Calculated properties

[AM05] ScAuGa [P63mc], +0.8% biaxial strain in the (0001) plane: density of electronic states g(E) within roughly 0.2 eV on either side of the Fermi level = 0.693 states/eV per atom
[PBE] orthorhombic FeCo2Pt [Pmmm]: density of electronic states g(E) within roughly 0.2 eV on either side of the Fermi level = 0.973 states/eV per atom, ⟨v_F⟩ = 2.983 10⁵ m/s, spin polarization around the Fermi energy = -53.82 %, maximum atom-resolved spin moment = 2.677 Bohr magnetons
[PBE] monoclinic FeCoNi2B4 [Pm], under uniaxial strain of -3.6% in the [100] direction: density of electronic states g(E) within roughly 0.2 eV on either side of the Fermi level = 0.403 states/eV per atom, strain energy E_s = 12.26 meV/atom, uniaxial tensile stress (negative in compression) = -14.15 GPa
[PBE] tetragonal RhAuPb4 [I422], under uniaxial strain of +0.8% in the [110] direction: density of electronic states g(E) within roughly 0.2 eV on either side of the Fermi level = 0.515 states/eV per atom, strain energy E_s = 0.298 meV/atom, uniaxial tensile stress (negative in compression) = 0.404 GPa
[PBE] tetragonal TiNiSi2 [P4/mmm], (001) biaxial strain, ε_∥ = +2%, ε_⊥ = 0: density of electronic states g(E) within roughly 0.2 eV on either side of the Fermi level = 0.494 states/eV per atom, ⟨v_F⟩ = 4.168 10⁵ m/s, strain energy E_s = 10.76 meV/atom, average of the two in-plane principal stresses (tension taken as positive) = 6.485 GPa
[r²SCAN+rVV10] tetragonal SnCuO2 [P4mm]: density of electronic states g(E) within roughly 0.2 eV on either side of the Fermi level = 0.330 states/eV per atom, ⟨v_F⟩ = 4.027 10⁵ m/s
[LDA] orthorhombic TlIn3SbBi3 [Amm2], (001) biaxial strain, ε_∥ = +3%, ε_⊥ = 0: density of electronic states g(E) within roughly 0.2 eV on either side of the Fermi level = 0.391 states/eV per atom
[PBEsol] orthorhombic PbSrRu2O6 [Imm2], lattice parameters set to BaSrRu2O6 values: density of electronic states g(E) within roughly 0.2 eV on either side of the Fermi level = 0.546 states/eV per atom, spin polarization around the Fermi energy = -21.22 %, maximum atom-resolved spin moment = 1.159 Bohr magnetons